When a heterobilayer with ZrS2 on top of polar CuGaP2Se6 (√3×√3 on 1×1 cells, rotated by 30°, the polar layer strained to fit) is calculated with r²SCAN+rVV10 (remark: not checked against measurements), the equibiaxial strain in the CuGaP2Se6 layer is 0.81 %, the size of the electrostatic potential jump across an isolated CuGaP2Se6 layer strained to this lattice is 0.356 V and the equibiaxial strain in the ZrS2 layer is 0.00 %.